DFT results

1. a free-standing (010) film of 6 cation layers cut from monoclinic (P21/c) ZrO2, with 2 HCl taken up on each face per 27 Å² cell: r²SCAN+rVV10 (remark: not checked against measurements) mean cation Bader charge Q_B in cation layer 1 from the surface, averaged over the upper and lower faces 2.63 e, mean cation Bader charge Q_B in cation layer 2 from the surface, averaged over the upper and lower faces 2.67 e, mean cation Bader charge Q_B in cation layer 3 from the surface, averaged over the upper and lower faces 2.67 e
2. freestanding (001)-oriented tetragonal Hf0.5Zr0.5O2 (P42/nmc) thin film with a thickness of 6 cation layers, top and bottom each with 1 replacement(s) of one O by 2 F per 26 Å² cell, alternating atomic layers of Hf and Zr, (hkl) in the 3.6 × 3.6 × 5.2 Å setting: r²SCAN+rVV10 (remark: not checked against measurements; the film left that phase as it relaxed, and what it became depends on the search) mean cation Bader charge Q_B in cation layer 1 from the surface, averaged over the upper and lower faces 2.67 e, mean cation Bader charge Q_B in cation layer 2 from the surface, averaged over the upper and lower faces 2.66 e, mean cation Bader charge Q_B in cation layer 3 from the surface, averaged over the upper and lower faces 2.66 e
3. a free-standing (111) film of 5 cation layers cut from cubic (Fm-3m) HfO2, with 4 H2O taken up on each face per 44 Å² cell: r²SCAN+rVV10 (remark: not checked against measurements; the film left that phase as it relaxed, and what it became depends on the search; some molecules are loosely bound and turn easily; sensitive to the arrangement of H) average net cation charge from Bader analysis in cation layer 1, counted from the termination with the higher vacuum level 2.66 e, average net cation charge from Bader analysis in cation layer 2, counted from the termination with the higher vacuum level 2.66 e, average net cation charge from Bader analysis in cation layer 3, counted from the termination with the higher vacuum level 2.66 e, average net cation charge from Bader analysis in cation layer 4, counted from the termination with the higher vacuum level 2.66 e, average net cation charge from Bader analysis in cation layer 5, counted from the termination with the higher vacuum level 2.66 e